1. amorphous SiO2 capacitor with TiN(001) electrodes and 1.7 excess O atoms per nm², Ti atom (bonded to 5 N at 2.05 to 2.19 Å and 1 O at 2.17 Å; bonded to the added O; 4.2 Å into the electrode from the electrode's outer plane) at O on N's site (4.2 Å into the electrode from the electrode's outer plane) in a stack: PBEsol ΔSCF on r2SCAN geometries (remark: atoms' shifts narrowly missed their lab check; one small model of the interface) defect-induced shift in the Ti 2p binding energy of the same atom 0.04 eV, initial-state Ti 2p binding energy shift relative to the same atom in the defect-free structure 0.09 eV, final-state relaxation contribution to the Ti 2p BE shift vs. the same atom with no defect -0.05 eV
2. orthorhombic Hf0.5Zr0.5O2 between TiN(111) electrodes with 5.6 more O per nm², Ti atom (bonded to 3 N at 2.08 to 2.09 Å and 2 O at 2.17 to 2.28 Å; 3.3 Å from the defect's centre; in the electrode's outer plane that the polarization points towards) at H on O's site (1.9 Å into the orthorhombic Hf0.5Zr0.5O2 from the electrode's outer plane that the polarization points towards) in a stack: PBEsol ΔSCF on r2SCAN geometries (remark: atoms' shifts narrowly missed their lab check; one small model of the interface; the oxide has a head-to-head domain wall) defect-induced shift in the Ti 2p binding energy of the same atom -0.20 eV, initial-state Ti 2p binding energy shift relative to the same atom in the defect-free structure -0.29 eV, final-state relaxation contribution to the Ti 2p BE shift vs. the same atom with no defect 0.09 eV
3. rutile (titanium dioxide), O vacancy defect next to O-site F, charge +3, atom: Ti with 4 O at 1.76 to 1.91 Å and 1 F at 2.07 Å, 2.1 Å from the defect: r2SCAN ΔSCF (remark: such values missed their lab check, which had only other elements) Ti 2p core-electron binding energy shift (ΔCEBE) relative to the pristine lattice -0.17 eV, Ti 2p BE shift due to initial-state effects, relative to the perfect lattice -0.33 eV, ΔEB(Ti 2p) due to final-state effects (vs. the pristine host) 0.16 eV
4. amorphous Al2O3 capacitor with TiN(001) electrodes and 5.2 excess O atoms per nm², Ti atom (bonded to 5 N at 1.94 to 2.14 Å and 1 O at 2.17 Å; bonded to the added O; 2.2 Å into the electrode from the electrode's other outer plane) at O on N's site (4.3 Å into the electrode from the electrode's outer plane) in a stack: LAK ΔSCF on r2SCAN geometries (remark: atoms' shifts narrowly missed their lab check; one small model of the interface; the stack has a lower, rebuilt form) defect-induced shift in the Ti 2p binding energy of the same atom 0.11 eV
5. antiferrodistortive strontium titanate, O vacancy defect next to Sr-site La, charge +3, on the O site with 2 Ti at 1.96 Å and 4 Sr at 2.67 to 2.85 Å, atom: Ti with 5 O at 1.78 to 1.95 Å, 2.1 Å from the defect: PBEsol ΔSCF on r2SCAN geometries (remark: such values missed their lab check, which had only other elements) Ti 2p core-electron binding energy shift (ΔCEBE) relative to the pristine lattice -0.21 eV